DFT results

## Mg2GeSe4 (space group Pnma)
evGW0 results
computed band-gap energy: 3.21 eV
measured: band gap 2.02 eV (orthorhombic, single crystal)

## La11In20SbO48 (space group F222)
HSE06 results
computed band-gap energy: 2.80 eV